Formula; Space group; Case; Method; Remark; Result
Al2 Se4 Te1; I4/m, tetragonal; uniaxial strain ε = -3% along [110]; GGA-PBEsol; -; "lowest optical-branch frequency at the BZ center (negative for an imaginary mode) 92.52 1/cm; direction-averaged optical dielectric constant 9.956; long-wavelength refractive index n_∞ averaged over polarisation directions 3.155"
In2GaN2As; P3m1; -; MACE-MPA-0 (machine-learned potential); -; lowest optical-branch frequency at the BZ center (negative for an imaginary mode) 56.27 1/cm
Fe3 N1 Pt1; Pm-3m, cubic; -; r²SCAN; -; lowest optical-branch frequency at the BZ center (negative for an imaginary mode) 146.0 1/cm
Ca3 Cu2 Sr1; P4mm, tetragonal; -; GGA-PBEsol; -; "lowest optical-branch frequency at the BZ center (negative for an imaginary mode) 44.41 1/cm; phonon-limited in-plane resistivity ρ_ab at room temperature 19.26 μΩ-cm; c-axis resistivity due to electron-phonon scattering at room temperature 17.28 μΩ-cm; electron-phonon interaction constant lambda 0.276; electronic mean free path ℓ at room temperature 8.947 nm"
Fr2Mn2BrCl5; Amm2; +2.4% uniaxial strain along [100], other dimensions held; r²SCAN; not the ground state; lowest optical-branch frequency at the BZ center (negative for an imaginary mode) 20.57 1/cm
LiCuSc2Se4; I-42m; -; GGA-PBEsol; -; "lowest optical-branch frequency at the BZ center (negative for an imaginary mode) 50.40 1/cm; direction-averaged optical dielectric constant 7.061; long-wavelength refractive index n_∞ averaged over polarisation directions 2.657"
Ba6 O8 Ti1; Fm-3m, cubic; -; PET-MAD-S 1.6+D3(BJ) (machine-learned potential); -; lowest optical-branch frequency at the BZ center (negative for an imaginary mode) -39.84 1/cm
Ag3 Cr1 S4; P-43m, cubic; using the CrAg₃Se₄ cell parameters; HSE; doubtful; lowest optical-branch frequency at the BZ center (negative for an imaginary mode) 31.68 1/cm
MoSe3; Imma; -; PET-MAD-S 1.6 (machine-learned potential); -; lowest optical-branch frequency at the BZ center (negative for an imaginary mode) 35.03 1/cm
Pb4 Pt1 S4 Se1; R-3m, rhombohedral; -; MACE-MPA-0 (machine-learned potential); -; lowest optical-branch frequency at the BZ center (negative for an imaginary mode) -45.12 1/cm
Ba3 O6 Sc2; I4/mmm, tetragonal; -; r²SCAN; -; "lowest optical-branch frequency at the BZ center (negative for an imaginary mode) 68.33 1/cm; lattice thermal conductivity at room temperature, averaged over x, y and z 4.421 W/m-K; lattice thermal conductivity perpendicular to the c axis at room temperature 4.994 W/m-K; lattice thermal conductivity κ_L along c at room temperature 3.276 W/m-K; direction-averaged lattice contribution to the thermal conductivity at room temperature with every element isotopically pure 4.429 W/m-K"
Ga1 In2 La3; P-3m1, trigonal; uniaxial ε_[11-20] = +1.5%, ε_⊥ = 0; PET-OMAD-S (machine-learned potential); -; lowest optical-branch frequency at the BZ center (negative for an imaginary mode) 37.09 1/cm
PbCdSn2Sb4; I-4; +0.8% biaxial strain in the (001) plane; GGA-PBEsol; -; lowest optical-branch frequency at the BZ center (negative for an imaginary mode) 17.64 1/cm
Ga3AlPAs3; R3m; -; PET-OMAD-S (machine-learned potential); -; lowest optical-branch frequency at the BZ center (negative for an imaginary mode) 45.15 1/cm
Cs1 H1 Na1 P1; P3m1, trigonal; at a pressure of 1 GPa; r²SCAN; -; "lowest optical-branch frequency at the BZ center (negative for an imaginary mode) 93.22 1/cm; direction-averaged optical dielectric constant 4.253; long-wavelength refractive index n_∞ averaged over polarisation directions 2.062"
Hf1 Nb1 O6 W1; P312, trigonal; -; r²SCAN; doubtful: the cells may be in different spin or electronic states, so their differences needn't come from the stated change; lowest optical-branch frequency at the BZ center (negative for an imaginary mode) -88.59 1/cm